Simulation summary

When InGaSe2 (space group Pmma) is calculated with HSE06+D3, the volume is 27.8 A^3/atom.
When a (10-10)-oriented Ga3Ge2Y3Zn surface (space group P-62m) (thickness t = 6.1 Å) is calculated with r²SCAN, the E_vac − E_F is 3.00 eV.
We ran r²SCAN on a neutral vacancy on the Pd sublattice (VPd) (site 3 of 3) in P6Pd5PtSr4 (space group Immm) (supercell size: 32 atoms, reference: pure elements) and found that its energy of formation is 1.00 eV.
We ran PBEsol on Ba2O2RuSe2 (space group C2/m) and found that its magnetization M is 0.29 μB per atom.
When a (11-20)-oriented AgPt2Sc4Zn surface (space group R-3m) (thickness t = 7.0 Å) is calculated with HISS, the E_vac − E_F is 3.77 eV.
When Y substituting for V in paramontroseite VO2 (space group Pnma) (1 in 8) is calculated with r²SCAN, the unit-cell edge length a is 9.660 Å, the cell parameter along the b axis is 3.007 Å, the c is 4.680 Å, the ⟨d⟩ from the doped site to its 6 NNs is 2.229 Å and the relative change in volume per atom is 7.239 %.
When the (100) surface of Ba2CaS3 (space group Immm) (8.6 Å film) is calculated with r²SCAN, the electron affinity (EA) is 1.49 eV.
We ran PET-MAD-S 1.6 (machine-learned potential) on a (100)-oriented In2Sb4SnZn surface (space group I-42m) (thickness t = 9.6 Å) and found that its surface energy is 0.74 J/m2.
We ran PBEsol+DMFT on a neutral vacancy on the Fe sublattice (VFe) (site 1 of 3) in Fe5NiPt6 (space group Cmmm) (periodic cell with 36 atoms) and found that its maximum long-time d-shell magnetic moment in the paramagnetic phase is 2.839 Bohr magnetons and its largest instantaneous d-shell magnetic moment is 2.993 Bohr magnetons.
When Au2CoY8 (space group C2/m) is calculated with PET-OMat-S (machine-learned potential), the Hill-averaged shear modulus G_H is 19.74 GPa, the E_Hill is 52.76 GPa, the highest Γ-point phonon frequency of the simulation cell is 172.3 cm-1, the Poisson's ratio from the Hill-averaged bulk and shear moduli is 0.336, the longitudinal acoustic velocity (polycrystalline average) is 3.471 km/s and the transverse sound velocity v_t of the polycrystalline aggregate is 1.725 km/s.
When a neutral Sb vacancy (site 3 of 3) in Ca2RhNi3Sb4 (space group P-4m2) (30-atom cell) is calculated with LDA, the density of states within about 0.4 eV of the Fermi energy is 0.613 states/eV per atom.
We ran HSE06 on a (110)-oriented slab of IrYb (around 12 angstroms thick, outermost iridium swapped out for silver) and found that its computed bandgap is 0.00 eV.
We ran PBEsol on a neutral vacancy on the Ag sublattice (VAg) in AgCu9 (space group Cmmm) (50-atom supercell, Cu-rich conditions) and found that its energy of formation is 1.48 eV.
We ran TM on a (10-10)-oriented AgCl6CoRb2 surface (space group P-3m1) (thickness t = 11.8 Å) and found that its electron affinity (EA) is 3.78 eV.
We ran r²SCAN+D3(BJ) on substitutional Cl on the Se site (ClSe) in a sheet of Pd2SSeTe2 (1 out of 4) (remark: doubtful) and found that its E_vac − E_F is 6.17 eV.
When a (001)-oriented Cd2MgSSe2 surface (space group Immm) (thickness t = 11.7 Å) is calculated with HSEsol, the electron affinity (EA) is 4.97 eV.